ordered Mg₀.₅Zn₁.₅LaAl₂ [C222], point defect Hg(Al) (site 1 of 3), on 1 of 12 sublattice sites
functional: mTASK
electronic density of states near the Fermi level (within about 0.4 eV): 0.284 states/eV per atom

HgPb₅Te₆ [C2/m]
functional: DFT-PBEsol
volume per atom: 32 Å³/atom

FrRb₂TaTe₄ [I-42m]
functional: HISS
theoretical band-gap energy: 2.3 eV

IrSrZn₂ [P6₃/mmc], point defect Al(Zn), on 1 of 16 sublattice sites
functional: DFT (LDA)
electronic density of states near the Fermi level (within about 0.4 eV): 0.503 states/eV per atom

Pt4Pd4Bi [I4/mmm]
functional: HISS
electronic density of states near the Fermi level (within about 0.2 eV): 0.599 states/eV per atom

BaGaMg [P4/nmm], point defect Ag(Mg), on 1 of 8 sublattice sites
functional: DFT-r2SCAN
ΔE_sub: 0.3 eV

Mg3CdZn2S6 [R3m], P substituting for S (site 5 of 6), 1 in 18
functional: DFT-HSE06
remark: doubtful
total magnetization of the cell: 0.000 μB
maximum site-projected spin moment: 0.000 μB

AsSc₄Se₄ [I4/m]
functional: WC
remark: doubtful: it includes the strain energy of another functional's geometry
E_f: -1.6 eV atom⁻¹

Ge₂LaMnPd [I-4m2], point defect Pd(La) (q = 0), 25-atom supercell
functional: DFT-PBEsol
electronic density of states near the Fermi level (within about 0.4 eV): 0.611 states/eV per atom
spin polarisation in the vicinity of the Fermi level: 1.31 %
total magnetization of the cell: 16.78 μB
maximum site-projected spin moment: 3.298 μB

SeSnTe [Pnma]
functional: DFT-r2SCAN
electronic density of states near the Fermi level (within about 0.4 eV): 0.184 states/eV per atom

Hf₃Pd₄Si₄ [Immm]
functional: DFT-PBEsol
E_f: -0.9 eV atom⁻¹

ordered Mg₀.₂Hg₀.₈S₀.₂Te₀.₈ [I-4m2], (100) facet, 4.5 Å thick
functional: SG4
CBM depth below vacuum: 4.2 eV

η-carbide-type Cu₂OTi₄, point defect Cd(Cu), on 1 of 8 sublattice sites
functional: DFT-r2SCAN
ΔE_sub: 1.2 eV

Ca2AgZn3Sn4 [C222], Ge substituting for Sn (site 2 of 3), 1 in 12
functional: DFT-r2SCAN
ΔE_sub: 0.1 eV

BaO₃ [Aea2], (010) facet, 3.6 Å thick
functional: DFT-HSE06
theoretical band-gap energy: 3.8 eV

GeHf₃Nb₃Si₂ [P-62m]
functional: DFT-r2SCAN
electronic density of states near the Fermi level (within about 0.4 eV): 0.527 states/eV per atom

IrTa₄ [I4/m]
functional: DFT-PBEsol
E_f: -0.3 eV atom⁻¹

AlAu₃Ga₄Y₂ [C222]
functional: vdW-DF-C09
electronic density of states near the Fermi level (within about 0.4 eV): 0.365 states/eV per atom

L10 CdPd
functional: DFT-r2SCAN
E_f: -0.4 eV atom⁻¹

MgAgSe2O6 [C2/m], I substituting for Se, 1 in 6
functional: DFT-r2SCAN
remark: doubtful
ΔE_sub: 1.5 eV

KNaZnSe2, (001) film, about 8 Å thick (on the ordered crystal's own axes)
functional: HISS
CBM depth below vacuum: 2.3 eV

GaMg₃ [Pm-3m], (111) facet, 5.0 Å thick
functional: DFT-HSE06
theoretical band-gap energy: 0.0 eV

AgSSb [Pnma], point defect N(S), on 1 of 8 sublattice sites
functional: DFT-HSE06
theoretical width of the largest electronic gap close to EF: 0.428 eV
theoretical gap between the highest occupied and lowest unoccupied levels: 0.000 eV

MgPtRhSc [F-43m], (110) facet, 6.7 Å thick
functional: DFT-PBEsol
WF: 4.2 eV

HfZrN2 [P-6m2]
functional: HISS
compression modulus: 286 GPa

In₆YZn [P4/mmm], point defect Sn(In) (site 1 of 2), on 1 of 24 sublattice sites
functional: r2SCAN+SOC
electronic density of states near the Fermi level (within about 0.4 eV): 0.456 states/eV per atom

AuBe₁₂ [I4/mmm]
functional: r2SCAN+SOC
electronic density of states near the Fermi level (within about 0.4 eV): 0.222 states/eV per atom

FeMnSi₂Y [I-4m2], (100) facet, 7.7 Å thick
functional: DFT-PBEsol
surface energy γ: 2.3 J/m²

Co₃MoNi₄ [I4/mmm]
functional: SevenNet-l3i5 (machine-learned potential)
remark: without LO-TO splitting
highest-frequency Γ mode without LO–TO splitting: 301 cm^-1

Bi₆I₁₂PbPt [R-3]
functional: r2SCANh
theoretical width of the largest electronic gap close to EF: 1.893 eV
theoretical gap between the highest occupied and lowest unoccupied levels: 1.893 eV

Cu₃In₂O₆Sc [C2/m]
functional: optPBE-vdW
θD^el: 358.1 K

GeRu₃Si₂Ta₃ [P-62m]
functional: N12
E_f: -0.7 eV atom⁻¹